First-principles data

When a rearranged m-ZrO$_2$(001) slab with HF adsorbed on the bare surface at an areal density of 0.9 nm⁻² (surface unit cell of 1.07 nm²) is calculated with r2SCAN+rVV10, the E$_{HOMO}$ of the slab's top half (vs. vacuum level) is -7.52 eV and the local LUMO energy in the slab's upper half (vacuum level as zero) is -3.06 eV. When tetragonal SrTiO$_3$(001) (SrO termination), clean at the outset, carrying 14.9 adsorbed HF per nm² (surface unit cell of 1.21 nm²) is calculated with r2SCAN+rVV10 (remark: a rebuilt layer, which a real surface needn't reach), the E$_{HOMO}$ of the slab's top half (vs. vacuum level) is -6.88 eV and the local LUMO energy in the slab's upper half (vacuum level as zero) is -4.12 eV. When TiO$_2$(001) (anatase, initially bare) after HCl adsorption to a surface coverage of 5.5 per square nanometer (surface unit cell of 1.28 nm²) is calculated with r2SCAN+rVV10 (remark: a rebuilt layer, which a real surface needn't reach; the starting surface has a lower form), the E$_{HOMO}$ of the slab's top half (vs. vacuum level) is -7.95 eV and the local LUMO energy in the slab's upper half (vacuum level as zero) is -5.35 eV. When Ge(110), with one H on each top Ge atom, after replacing 4.4 H per nm² by Br (1.36 nm² cell) is calculated with r2SCAN+rVV10 (remark: this method missed its lab check on level shifts), the E$_{HOMO}$ of the slab's top half (vs. vacuum level) is -5.46 eV and the local LUMO energy in the slab's upper half (vacuum level as zero) is -4.41 eV. We ran r2SCAN+rVV10 on initially clean, siloxane-terminated α-quartz SiO$_2$(0001) with 2.8 O/nm² replaced by Cl (2 Cl per O) (surface unit cell of 1.44 nm²) (remark: a rebuilt layer, which a real surface needn't reach) and found that its E$_{HOMO}$ of the slab's top half (vs. vacuum level) is -8.44 eV and its local LUMO energy in the slab's upper half (vacuum level as zero) is -2.29 eV. When bare GaAs(110) following hydrogen adsorption, 3.0 × 10¹⁴ cm⁻² H added (surface unit cell of 1.35 nm²) is calculated with r2SCAN+rVV10 (remark: this method missed its lab check on level shifts), the E$_{HOMO}$ of the slab's top half (vs. vacuum level) is -5.10 eV and the local LUMO energy in the slab's upper half (vacuum level as zero) is -3.91 eV. We ran r2SCAN+rVV10 on initially bare monoclinic WO3(001), after replacing 5.5 O per nm² by S (1.08 nm² cell) and found that its E$_{HOMO}$ of the slab's top half (vs. vacuum level) is -6.32 eV and its local LUMO energy in the slab's upper half (vacuum level as zero) is -5.76 eV.